Calculated properties

formula	space group	case	method	remark	surface energy γ [J m-2]
GeSi3C3Sn	Amm2, orthorhombic	(010) surface plane, film thickness 17.2 Å	optPBE-vdW	doubtful: it includes the strain energy of another functional's geometry	1.37
AlNaSe2	I4/mcm, tetragonal	(100) surface plane, film thickness 11.3 Å	DFT-PBEsol	-	0.20